DFT results

r²SCAN gives a Zn atom (bonded to 4 O; 2.32 Å from the defect) at an O vacancy (charge +2; the missing O was bonded to 1 In and 2 Zn; nearest metals In at 2.1 Å, Zn at 2.3 Å, Zn at 2.4 Å, Zn at 3.1 Å and Zn at 3.1 Å) in amorphous indium zinc oxide with an atomic In:Zn ratio of 1:5 (remark: not checked against measurements; a learned potential made the glass; without the cell's charged background, about 0.2 eV higher per unit of positive charge; with the core hole its sign may differ) an initial-state Zn 1s binding-energy shift (relative to its element's mean in the defect-free film) of -0.28 eV and an initial-state Zn 1s binding-energy shift (relative to the same atom without the defect) of -0.02 eV.

HSE06 predicts that substitutional Hf on the Ga site in gallium arsenide (charge 0, spin 1/2, about D2 symmetry, nucleus: Ga with 4 As at 2.44 to 2.46 Å, 4.07 Å from the atom with the most spin, mean of 4 alike) (remark: the isotropic part lacks core polarization) has an isotropic ⁶⁹Ga hyperfine coupling a of 203 MHz and an axial ⁶⁹Ga hyperfine coupling b (A∥ = a + 2b) of 3.89 MHz.

HSE06 on r2SCAN geometries gives an O atom (neighbours Zn at 1.92 Å (which has 4 O), Zn at 1.98 Å (4 O), In at 2.12 Å (5 O), In at 2.53 Å (5 O); 2.38 Å from the defect) at an O vacancy with one H 4.1 Å away (charge -1; as H on metal; the missing O was bonded to 2 In and 2 Zn; the metals nearest to the vacant site are Zn at 1.6 Å, In at 1.8 Å, In at 2.5 Å, In at 3.1 Å and Zn at 3.3 Å) in amorphous indium zinc oxide with an atomic In:Zn ratio of 1:1 (remark: such values missed their lab check; a learned potential made the glass; metals trap two of the electrons, and in HSE06 such forms are almost never as stable as charge +1) a quadrupole coupling C_Q of ¹⁷O of 2.79 MHz and a field-gradient asymmetry η of 0.65.

LAK on r2SCAN geometries gives an O atom (bonded to 2 In and 2 Zn; 2.92 Å from the defect) at an O vacancy holding two H (charge +2; as one H on metal and a hydroxyl; the missing O was bonded to 3 In and 1 Zn; nearest metals In at 2.2 Å, In at 2.4 Å, Zn at 2.5 Å, In at 3.1 Å and In at 3.2 Å) in amorphous In-Ga-Zn oxide (In:Ga:Zn = 1:3:6) (remark: such values missed their lab check; a learned potential made the glass) a quadrupole coupling C_Q of ¹⁷O of -2.55 MHz.

r2SCAN+rVV10//rev-vdW-DF2 gives the reaction Ru(Cp)* → Ru(cyclo[CCHCHCHCH])* + H* on Al/Ru-terminated RuAl(110) (remark: this method puts whole depositions too far uphill; an adsorbate's ring lies on the surface, and has nearly left its metal; the slab's lower magnetic state isn't used) a reaction energy (each species adsorbed separately) of -0.17 eV.

r²SCAN predicts that B1-phase AlN with Be occupying 25% and Ge occupying 25% of cation sites (unstressed, disorder represented by a single Al24Be12Ge12N48 quasirandom cell) (remark: the same calculation in r2SCAN+rVV10 missed its lab check) has an energy relative to the wurtzite phase of 626.9 meV per formula unit.

BEEF-vdW on rescaled rev-vdW-DF2 geometries gives substitutional Cu at a top-layer Si site of the Si/Ti-terminated Ti5Si3(0001) surface (remark: the same calculation in rev-vdW-DF2 missed its lab check on pure metals) a substitution energy (Cu taken from solid Cu, Si returned to solid Si) of 1.83 eV and a segregation energy (from the like site 5.1 Å deep, negative if this site is favored) of -0.34 eV.

r2SCAN+rVV10 with HSE06 band edges predicts that substitutional Na on the Al site in Al2SbAs in P-4m2 (alloy with ordered site occupancies, growth conditions best suited to forming the defect, μ_Na − μ_Na(elemental) = -0.88 eV, μ_Al − μ_Al(elemental) = -0.48 eV) (remark: not checked against measurements) has a formation energy with Fermi level at valence band top (charge -2) of 3.83 eV.